DFT results

Rb2Na2Mg3CdBi4 (Fmm2) by DFT-r2SCAN → mean distance from Cd to its 4 nearest neighbours 3.036 Å
Cd₂ZnPbSSe₃ (Pm, No. 6) by DFT-HSE06 → mean distance from Cd to its 4 nearest neighbours 2.640 Å, mean distance from Zn to its 4 nearest neighbours 2.472 Å